| Compound | Symmetry | Method | Result |
|---|---|---|---|
| Ag1 Cs5 Sb2 | #166 | r²SCAN+rVV10 | mean Bader charge (Cs) 0.67 e; mean Bader charge (Ag) -0.47 e; mean Bader charge (Sb) -1.43 e |
| Rb6ZnS4 | P63mc | r²SCAN+rVV10 shifted to the HSE06 gap | onset of direct absorption at 1 per μm 2.82 eV; calculated onset above band gap 0.07 eV; onset of direct absorption at 10 per μm 3.47 eV; direct absorption at 589 nm 0.00 per μm; efficiency of an ideal solar cell 0.5 μm thick by direct absorption 6.8 % |
| Mn1 Ni5 | #38 | r2SCAN | magnetisation 1.27 T; spin polarisation at Fermi level -67 % |
| Co1 Mo1 Ti2 | #123 | r2SCAN | electrons per atom (filled shells, Ti 3d) 2.9; band centre from the Fermi level (filled shells, Ti 3d) -1.82 eV; electrons per atom (filled shells, Mo 4d) 5.5; band centre from the Fermi level (filled shells, Mo 4d) -1.89 eV; electrons per atom (filled shells, Co 3d) 7.8; band centre from the Fermi level (filled shells, Co 3d) -2.24 eV |